* Ga-Zn-O in the amorphous phase (Ga:Zn at. ratio 2:1), O atom (of a hydroxyl; neighbours Zn at 1.98 Å (which has 4 O), Ga at 2.03 Å (5 O); H at 0.968 Å; 0.97 Å from the defect) at interstitial H (charge +1; as a hydroxyl; nearest metals Zn at 2.3 Å, Ga at 2.4 Å, Zn at 2.8 Å, Ga at 3.0 Å and Ga at 3.1 Å), 1 eV broadening, energies calibrated against the measured ZnO peak: r2SCAN with half a core hole (remark: not checked against measurements; a learned potential made the glass) X-ray absorption cross-section σ at O K-edge peak 1 of 3 1.27 Mb, O K-edge XAS peak cross-section (peak 2 of 3) 1.19 Mb, σ_abs at the 3rd of 3 O K-edge peaks 0.77 Mb
* In-Zn-O in the amorphous phase (In:Zn at. ratio 2:1), O atom (neighbours Zn at 2.10 Å (which has 4 O), In at 2.13 Å (5 O), In at 2.15 Å (6 O), In at 2.21 Å (6 O)), sample 2, generated by quenching, no defect introduced, smeared by 1 eV, energy axis anchored to the peak position measured for ZnO: r2SCAN with a full core hole (remark: not checked against measurements; a learned potential made the glass) X-ray absorption cross-section σ at O K-edge peak 1 of 3 0.96 Mb, O K-edge XAS peak cross-section (peak 2 of 3) 0.65 Mb, σ_abs at the 3rd of 3 O K-edge peaks 0.74 Mb
* amorphous Ga-Zn oxide (Ga:Zn = 1:1), O atom (neighbours Ga at 1.85 Å (which has 4 O), Ga at 1.94 Å (4 O), Ga at 2.00 Å (5 O), Zn at 2.13 Å (4 O); 3.28 Å from the defect) at an O vacancy (charge +2; the missing O was bonded to 2 Ga and 1 Zn; nearest metals Ga at 2.7 Å, Ga at 3.2 Å, Ga at 3.3 Å, Zn at 3.4 Å and Ga at 3.5 Å), 1 eV broadening, energy scale calibrated to ZnO's measured peak: r2SCAN with a full core hole (remark: not checked against measurements; a learned potential made the glass; includes a lasting rearrangement of the glass) X-ray absorption cross-section σ at O K-edge peak 1 of 3 1.67 Mb, O K-edge XAS peak cross-section (peak 2 of 3) 0.73 Mb, σ_abs at the 3rd of 3 O K-edge peaks 0.71 Mb
* In-Zn-O in the amorphous phase (In:Zn at. ratio 1:1), O atom (neighbours Zn at 1.99 Å (which has 4 O), Zn at 1.99 Å (4 O), In at 2.16 Å (5 O), In at 2.17 Å (6 O)), sample 6, generated by quenching, no defect introduced, smeared by 1 eV, energy axis anchored to the peak position measured for ZnO: LAK with a full core hole on r2SCAN geometries (remark: not checked against measurements; a learned potential made the glass) X-ray absorption cross-section σ at O K-edge peak 1 of 3 0.95 Mb, O K-edge XAS peak cross-section (peak 2 of 3) 0.77 Mb, σ_abs at the 3rd of 3 O K-edge peaks 0.57 Mb
* InGaZnO₄ in a low-density amorphous state at 5.24 g/cm³, O atom (neighbours Zn at 1.93 Å (which has 4 O), Zn at 1.95 Å (4 O), In at 2.10 Å (5 O), Zn at 2.31 Å (4 O)), sample 8, generated by quenching, no defect introduced, smeared by 1 eV, energy axis anchored to the peak position measured for ZnO: LAK with a full core hole on r2SCAN geometries (remark: not checked against measurements; a learned potential made the glass) X-ray absorption cross-section σ at O K-edge peak 1 of 4 1.29 Mb, O K-edge XAS peak cross-section (peak 2 of 4) 0.64 Mb, σ_abs at the 3rd of 4 O K-edge peaks 0.55 Mb, O K-edge NEXAFS peak height (absolute cross section, 4th of 4 peaks) 0.47 Mb
* amorphous phase of In-Ga-Zn-O with 4:1:1 cation stoichiometry, O atom (neighbours Ga at 1.83 Å (which has 4 O), Zn at 2.02 Å (4 O), In at 2.09 Å (5 O); 2.58 Å from the defect) at an O vacancy (charge +2; the missing O was bonded to 2 In, 1 Ga and 1 Zn; nearest metals Zn at 2.2 Å, Ga at 2.3 Å, In at 2.5 Å, In at 2.5 Å and Ga at 3.2 Å), 1 eV broadening, energies calibrated against the measured ZnO peak: LAK with a full core hole on r2SCAN geometries (remark: not checked against measurements; a learned potential made the glass; includes a lasting rearrangement of the glass) X-ray absorption cross-section σ at O K-edge peak 1 of 2 0.98 Mb, O K-edge XAS peak cross-section (peak 2 of 2) 0.39 Mb
* amorphous phase of In-Ga-Zn-O with 2:3:1 cation stoichiometry, O atom (neighbours Ga at 1.84 Å (which has 5 O), Ga at 1.87 Å (4 O)), sample 5, generated by quenching, no defect introduced, smeared by 1 eV, energy axis anchored to the peak position measured for ZnO: r2SCAN with a full core hole (remark: not checked against measurements; a learned potential made the glass) X-ray absorption cross-section σ at O K-edge peak 1 of 3 1.38 Mb, O K-edge XAS peak cross-section (peak 2 of 3) 0.43 Mb, σ_abs at the 3rd of 3 O K-edge peaks 0.38 Mb